Calculated properties

[PBE] Mo6AlSi (space group #200), neutral aluminum-site vacancy, 32-atom host supercell: mean outward shift of the defect site's first shell of neighbours = -0.048 Å, largest shift of a host atom = 0.049 Å
[PBE] AuPt(110) (space group #123), film thickness 5.9 Å: density of states within about 0.2 eV of the Fermi level = 0.881 states/eV per atom
[PBE0] Cu2O (space group Pn-3m), neutral O vacancy, 24-atom cell: computed widest gap near the Fermi level = 2.891 eV, computed gap between filled and empty levels = 2.891 eV; vs measured: undoped Cu2O (cuprite, Pn-3m): band gap 2.06 eV
[PBE0@PBE] LiSi2N3 (space group #36): computed smallest direct gap = 7.792 eV
[PBE+D3(BJ)] Al5P4As (space group Imm2): hole mass (harmonic mean over directions) = 0.446 m_e
[r2SCAN+D3(BJ)] HfSn3Se2S6 (space group #12): energy of mixing from Sn2SeS3 and Hf2SeS3 in the P-3m1 structure = 50.60 meV/atom
[PBE] ordered W0.8Mo0.2N (space group #187), neutral molybdenum-site vacancy, 40-atom host supercell: density of states within about 0.4 eV of the Fermi level = 0.475 states/eV per atom
[PBEsol] ordered CoP0.5As0.5(010) (space group #31), film thickness 10.4 Å: density of states within about 0.2 eV of the Fermi level = 0.696 states/eV per atom
[PBE] Rb2PbO3 (space group #36), aluminum dopant on a lead site, sublattice concentration 1/6: net spin moment of the cell = 1 μB, largest spin moment on one atom = 0.383 μB
[PBE] ZrTiGe2Si2(100) (space group #5), film thickness 8.8 Å: density of states within about 0.2 eV of the Fermi level = 0.514 states/eV per atom
[PBEsol] ordered Zr0.5Ti0.5S2 (space group #11), neutral sulfur-site vacancy (next to 1 Ti and 2 Zr), 24-atom host supercell (remark: doubtful: the moment doesn't fit the electron count, so bands are partly filled on this k-mesh): net spin moment of the cell = 1.223 μB, largest spin moment on one atom = 0.217 μB
[LDA] ordered W0.5Mo0.5(100) (space group #65), film thickness 4.7 Å: density of states within about 0.2 eV of the Fermi level = 1.955 states/eV per atom
[LDA] CdHgTe2 (space group P3m1), (11-20) surface, 6.8 Å film: ionization energy = 5.46 eV
[rigid-ion Morse (force field)] SnSi2GeO8 (space group #47) (remark: doubtful: the cell and its end members may not have kept one structure): energy of mixing from SnSi3O8 and SnGe3O8 in the Pmmm structure = 22.59 meV/atom
[PBE] Ni(001) (space group #225), film thickness 5.2 Å (remark: doubtful: it includes the strain energy of another functional's geometry): surface energy = 2.25 J/m²; vs measured: Ni (Fm-3m): mean surface energy 2.28 J/m² (crystal-vapor)
[PBE0@PBE] ordered Ge0.4Si0.6(001) (space group #12), 16.0 Å film with H-terminated surfaces: computed smallest direct gap = 2.293 eV